Formula  Case  Theory  d(Ta-O) of the new bond, product [Å]
hydroxylated hexagonal La<sub>2</sub>O<sub>3</sub>(0001) at a coverage of 10.0 OH per nm²  reaction O-Ta(NtBu)(NEt2)2* + H2O → O-Ta(NtBu)(NEt2)(OH)* + HNEt2 (co-reactant's ligand exchange; following O-H* + Ta(NtBu)(NEt2)3 → O-Ta(NtBu)(NEt2)2* + HNEt2; the grafted Ta is bonded to one O and one OH of the surface), 1.20 nm² cell  r2SCAN+rVV10  2.05